{"formula": "C2H4P4", "sg": "Cc", "xc": "rVV10", "enthalpy of formation [eV atom⁻¹]": 0.08}
{"formula": "barium zirconium phosphide (BaZrP2)", "sg": "P4/nmm", "xc": "PET-OMat-S (machine-learned potential)", "minimum optical phonon frequency ω_min at the Γ point (imaginary modes negative) [cm-1]": 52.66}
{"formula": "niobium tungsten molybdenum sulfide (NbW2MoS8)", "sg": "P3m1", "case": "uniaxial strain ∥ [1-100]: -1.2%", "xc": "HSE06", "DOS within ~0.4 eV of EF [states/eV per atom]": 0.168}
{"formula": "Co2PtIr2Al3", "sg": "Pmm2", "case": "on the lattice of Co2PtNi2Al3", "xc": "MS-PBEl", "total magnetic moment per atom [Bohr magnetons per atom]": 0.14}
{"formula": "aluminum indium nitride (Al3InN4)", "sg": "Pm-3m", "xc": "SCAN", "average volume per atom [Å3/atom]": 9.6}
{"formula": "W-Al compound WAl2", "sg": "P6422", "xc": "EAM (force field)", "average volume per atom [Å3/atom]": 16.4}
{"formula": "lead phosphide (PbP)", "sg": "P-3m1", "xc": "r2SCAN+D3(BJ)", "DOS within ~0.2 eV of EF [states/eV per atom]": 0.560, "mean magnitude of the group velocity on the Fermi surface [10⁵ m/s]": 7.750}
{"formula": "hafnium tungsten silicide (HfWSi)", "sg": "P-62m", "xc": "HSE06", "calculated Eg [eV]": 0.00}
{"formula": "silica (SiO2)", "sg": "I41/amd", "xc": "SevenNet-l3i5+D3(BJ) (machine-learned potential)", "enthalpy of formation [eV atom⁻¹]": -2.63, "experiment": "SiO2 (alpha, P3121): formation enthalpy = -910.94 kJ/mol (298 K)"}
{"formula": "NiZrGeAs", "sg": "P4/nmm", "xc": "LDA", "DOS within ~0.2 eV of EF [states/eV per atom]": 0.808, "maximum local spin moment [μB]": 0.000}
{"formula": "Mg-Ir-Ag compound Mg6Ir2Ag", "sg": "P-3m1", "xc": "HSE12s", "average volume per atom [Å3/atom]": 17.0}
{"formula": "niobium tungsten selenide (Nb3WSe6)", "sg": "R3", "xc": "PBEsol", "remark": "doubtful: it relaxed to a cell whose proportions differ from the given one's by over 8%", "enthalpy of formation [eV atom⁻¹]": -0.58}
{"formula": "Sr2PdPtAu2Al4", "sg": "Amm2", "case": "lattice fixed to that of Ca2PdPtAu2Al4", "xc": "HSE03+SOC", "DOS within ~0.2 eV of EF [states/eV per atom]": 0.429}
{"formula": "Mg-Hf-Ga compound Mg2HfGa", "sg": "P4/mmm", "xc": "MACE-MPA-0 (machine-learned potential)", "bulk elastic modulus [GPa]": 66}
{"formula": "Ca6Zn2N", "sg": "Fm-3m", "xc": "AM05", "remark": "doubtful", "DOS within ~0.2 eV of EF [states/eV per atom]": 0.853}
{"formula": "Ru-Rh-Ni-Ga compound Ru2RhNi2Ga5", "sg": "R-3m", "xc": "SevenNet-l3i5 (machine-learned potential)", "enthalpy of formation [eV atom⁻¹]": -0.45}